Calculated properties

With SOGGA, we obtain for rhombohedral La2FeCoO6 (space group R-3, rhombohedral) a photon energy at which the absorption coefficient reaches 10 μm⁻¹ of 0.645 eV, a R(589 nm) of 23.02 %, a refractive index at 589 nm of 1.993, an imaginary part of the refractive index at 589 nm of 1.183, a refractive index at 193 nm of 2.231 and an imaginary part of the refractive index at 193 nm of 1.456. Calculations on SrTa2O6 (space group P4/mmm) (+2% biaxial strain in the (001) plane) with TPSS yield a photon energy at which the absorption coefficient reaches 10 μm⁻¹ of 3.335 eV, a R(589 nm) of 17.51 %, a refractive index at 589 nm of 2.439, an imaginary part of the refractive index at 589 nm of 0.000, a refractive index at 193 nm of 0.803 and an imaginary part of the refractive index at 193 nm of 1.084. With GW (G₀W₀@HSE06), we obtain for BaPb2Te3 (space group P-3m1) a photon energy at which the absorption coefficient reaches 10 μm⁻¹ of 2.497 eV, a R(589 nm) of 37.18 %, a refractive index at 589 nm of 4.124, an imaginary part of the refractive index at 589 nm of 0.036, a refractive index at 193 nm of 0.835 and an imaginary part of the refractive index at 193 nm of 1.351. Calculations on hexagonal cuprous cyanide (CuCN) (space group P6mm, hexagonal) with rev-vdW-DF2 yield a photon energy at which the absorption coefficient reaches 10 μm⁻¹ of 2.073 eV, a R(589 nm) of 24.06 %, a refractive index at 589 nm of 2.824, an imaginary part of the refractive index at 589 nm of 0.501, a refractive index at 193 nm of 1.588 and an imaginary part of the refractive index at 193 nm of 1.041. Experimentally, CuCN (phase not stated) has a refractive index of 1.73 (at 589 nm, least principal value). Calculations on orthorhombic lead niobate (PbNb2O6) (space group Pmma, orthorhombic) with PBEsol yield a photon energy at which the absorption coefficient reaches 10 μm⁻¹ of 2.833 eV, a R(589 nm) of 23.68 %, a refractive index at 589 nm of 2.896, an imaginary part of the refractive index at 589 nm of 0.000, a refractive index at 193 nm of 1.489 and an imaginary part of the refractive index at 193 nm of 1.333. Experiment gives PbNb2O6 (phase not stated) a refractive index of 2.4 (at 671 nm, least principal value). With HSE06, we obtain for monoclinic Cu2MgSiSSe3 (space group Cm, monoclinic) (on the lattice of Cu2MnSiSSe3) a photon energy at which the absorption coefficient reaches 10 μm⁻¹ of 3.256 eV, a R(589 nm) of 21.34 %, a refractive index at 589 nm of 2.717, an imaginary part of the refractive index at 589 nm of 0.000, a refractive index at 193 nm of 2.629 and an imaginary part of the refractive index at 193 nm of 1.345. With PBEsol, we obtain for beta-beryllia a photon energy at which the absorption coefficient reaches 10 μm⁻¹ of 7.780 eV, a R(589 nm) of 7.507 %, a refractive index at 589 nm of 1.755, an imaginary part of the refractive index at 589 nm of 0.000, a refractive index at 193 nm of 1.951 and an imaginary part of the refractive index at 193 nm of 0.000. Measurements on BeO (hexagonal, P63mc) find a refractive index of 1.72 (at 589 nm). With rVV10, we obtain for rhombohedral carbon dioxide (CO2) (space group R-3m, rhombohedral) (at 1.5 GPa) a photon energy at which the absorption coefficient reaches 10 μm⁻¹ of 7.462 eV, a R(589 nm) of 6.357 %, a refractive index at 589 nm of 1.674, an imaginary part of the refractive index at 589 nm of 0.000, a refractive index at 193 nm of 2.097 and an imaginary part of the refractive index at 193 nm of 0.000. When CO2 (cubic) at ambient pressure is measured, the refractive index is 1.4 (at 589 nm, solid CO2). Calculations on rhombohedral Ca6W2N6O (space group R-3, rhombohedral) (at 6 GPa) with HSE06 yield a photon energy at which the absorption coefficient reaches 10 μm⁻¹ of 2.473 eV, a R(589 nm) of 22.52 %, a refractive index at 589 nm of 2.806, an imaginary part of the refractive index at 589 nm of 0.000, a refractive index at 193 nm of 2.278 and an imaginary part of the refractive index at 193 nm of 1.409. Calculations on rhombohedral LaSiO (space group R-3m, rhombohedral) with PBEsol yield a photon energy at which the absorption coefficient reaches 10 μm⁻¹ of 1.361 eV, a R(589 nm) of 38.36 %, a refractive index at 589 nm of 3.796, an imaginary part of the refractive index at 589 nm of 1.278, a refractive index at 193 nm of 1.688 and an imaginary part of the refractive index at 193 nm of 1.928. With PBEsol, we obtain for orthorhombic NaAg3ZrSe2S2 (space group Cmm2, orthorhombic) a photon energy at which the absorption coefficient reaches 10 μm⁻¹ of 2.689 eV, a R(589 nm) of 23.42 %, a refractive index at 589 nm of 2.870, an imaginary part of the refractive index at 589 nm of 0.123, a refractive index at 193 nm of 2.202 and an imaginary part of the refractive index at 193 nm of 1.256. With rMGGAC, we obtain for rhombohedral ordered Cs0.5K0.5O4Br0.5Cl0.5 (space group R3m, rhombohedral) a photon energy at which the absorption coefficient reaches 10 μm⁻¹ of 6.613 eV, a R(589 nm) of 4.882 %, a refractive index at 589 nm of 1.567, an imaginary part of the refractive index at 589 nm of 0.000, a refractive index at 193 nm of 1.919 and an imaginary part of the refractive index at 193 nm of 0.017.